Calculated properties

vapor-phase ligand metathesis of CoCl2 with AlH3 giving CoHCl and AlH2Cl | ωB97X-D3(BJ) | Co–Cl interatomic distance for the bond that reacts in the first reactant 2.09 Å | Co–Cl Mayer bond order in the first reactant (reacting bond) 1.13 | first reactant's Hirshfeld charge on cobalt 0.44 e | internuclear distance of the reacting Al–H bond in the second reactant 1.59 Å | Al-H Mayer BO (reacting bond, reactant 2) 0.95 | Hirshfeld partial charge on the Al atom of the second reactant 0.49 e
W(NtBu)2(NMe2)2 adsorbed on Ru(0001), with a full layer of H in fcc hollows, non-dissociative adsorption, θ = 0.63 nm⁻² | r2SCAN+rVV10 | closest nonbonded contact between adsorbate H and surface Ru 2.92 Å